DFT results

Calculations on interstitial Sb in CoSi2 (Fm-3m) with RPBE (remark: not checked against measurements; may not be converged with the cell's size) yield a relative formation energy of Sb (most stable site = 0) under extreme Co-rich conditions, at which a native defect forms at no energy cost of 4.79 eV, a relative formation energy of Sb (most stable site = 0) under extreme Si-rich conditions, at which a native defect forms at no energy cost of 4.34 eV and an E_f − E_f,min for Sb sites at mid-range chemical potentials of 4.57 eV.